First-principles data

Ti3P-type La3Ge in No. 86 by r²SCAN => D(E_F) 0.76 per eV per atom
Ta2RhPt6 in No. 12 by r²SCAN => D(E_F) 0.47 per eV per atom